First-principles data

Compound; Symmetry; System; Theory; Remark; Result
tetragonal VNi; P4/mmm; -0.5% axial strain in the [001] direction; PBEsol+DMFT; -; "max. long-lived d moment (PM state) 0.242 μB; maximum instantaneous local moment of a d shell 1.909 μB; quasiparticle mass enhancement 1/Z 1.393"
trigonal RuCo₆Ag₃; P3m1; -; TM; doubtful: it includes the strain energy of another functional's geometry; enthalpy of formation 0.26 eV/atom
tetragonal Ba₂InBi₅; I4mm; -1.2% axial strain in the [110] direction; HSE06; -; calculated bandgap 0.00 eV
monoclinic AuSbS; C2/m; -; HSE06; doubtful: it includes the strain energy of another functional's geometry; enthalpy of formation -0.05 eV/atom
Au3Ag4Co2In3; P3m1; -; r2SCAN; doubtful; "electronic DOS in a window of about ±0.4 eV centered on the Fermi energy 0.346 states/eV per atom; spin polarisation of the electronic states near the Fermi level -29.09 %"
SrTa4O11; P6322; +2% uniaxial strain along [1-100], other dimensions held; PBEsol; doubtful; harmonic average of the effective mass of holes over crystal directions 1.367 m₀
triclinic WSn₂S₄Se₂; P1; P1 ordered phase; r2SCAN+rVV10; -; "density 5.670 g cm⁻³; average nearest-neighbor distance 2.489 angstrom; lattice parameter a 6.928 angstrom; unit cell dimension b 7.439 angstrom; cell length c 9.348 angstrom"
Ca2Cu; Pnma; -; LDA; -; calculated bandgap 0.00 eV
cubic Cd₃GeTe₄; Pm-3m; -; r2SCAN; -; V/N 27.8 A^3/atom
SrCoHgGa2; P4/mmm; -; LDA; -; V/N 20.3 A^3/atom
tetragonal Mg₂Hf₂Mn; I4/mmm; -; PET-OMat-S (machine-learned potential); -; "modulus of rigidity (Hill average) 28.84 GPa; VRH Young's modulus 75.93 GPa; elastic tensor component C11 164.9 GPa; elastic tensor component C12 29.22 GPa; elastic tensor component C13 54.30 GPa; elastic tensor component C33 65.58 GPa"
SrCaAg2O4; C2/m; -; PBEsol+D3(BJ); doubtful: it includes the strain energy of another functional's geometry; enthalpy of formation -1.76 eV/atom
PtPdSi2; P21/m; +3.6% biaxial strain in the (010) plane; r2SCAN; -; "lattice parameter a 5.780 angstrom; unit cell dimension b 3.398 angstrom; cell length c 6.241 angstrom; density 9.692 g cm⁻³; average nearest-neighbor distance 2.452 angstrom; shortest Pd nearest-neighbour distance 2.456 angstrom"
rhombohedral MgLa₂GeO₆; R-3; ε_biax = -3% in the (0001) plane; PBEsol; -; electron effective mass 1.15 m₀
Sc3RhCu2Ge3; Amm2; -; r2SCAN; -; electronic DOS in a window of about ±0.2 eV centered on the Fermi energy 0.515 states/eV per atom
orthorhombic PbSnHgSe₃; Imm2; -; SevenNet-0 (machine-learned potential); -; V/N 27.4 A^3/atom